Calculated properties

BaPdAgZn [R3m] / r2SCAN+D3(BJ)-ATM / cell volume per atom 24.4 Å³/atom
cubic NbNiSn [F-43m, #216], neutral Nb monovacancy (V(Nb)), calculated in a cell of 24 atoms / r²SCAN / average outward movement of the atoms coordinating the defect site 0.121 angstrom / largest displacement of a host atom 0.122 angstrom